DFT (r2SCAN) gives TaV2W2Si10(110) (I4/mmm) an E_surf of 2.27 J/m^2.
DFT (r2SCAN) gives SrNiGe2 (Cmcm) an atomic volume of 19.7 Å^3/atom.